Simulation summary

According to r²SCAN+rVV10, a gain peak (mostly the antisymmetric Si-O stretch of O bonded to two Si) in the infrared difference spectrum (after less before, reacting groups only, field normal to the surface, 20 cm-1 line width) of the step O-H* + SiMe3Cl → O-SiMe2Cl* + CH4 on OH-terminated α-cristobalite SiO2(101) with 4.9 single Si-OH groups per nm² (1.6 nm² supercell) (remark: not checked against measurements; the product may have lower forms) has an infrared intensity gained (per cell, as that of one line of the same height) of 370 km/mol.
According to r²SCAN+rVV10, a gain peak (mostly the C-H stretch of CH3 bonded to C; the higher in wavenumber of 2 such) in the infrared difference spectrum (after less before, reacting groups only, field normal to the surface, 20 cm-1 line width) of the step AlMe2(OiPr) → AlMe(OiPr)* + Me* on bare Ru(0001) (1.0 nm² cell) (remark: not checked against measurements; the product may have lower forms) has an infrared intensity gained (per cell, as that of one line of the same height) of 15 km/mol.
At the r²SCAN+rVV10 level, a gain peak (mostly the symmetric B-H stretch of BH2 bonded to Si) in the infrared difference spectrum (after less before, reacting groups only, field normal to the surface, 20 cm-1 line width) of the step BH3(g) → BH2* + H* (at the two atoms of one dimer (bare Si and bare Si)) on clean 2×1-reconstructed Si(001) surface (2.4 nm² supercell) (remark: not checked against measurements; the product may have lower forms) shows an infrared intensity gained (per cell, as that of one line of the same height) of 25 km/mol.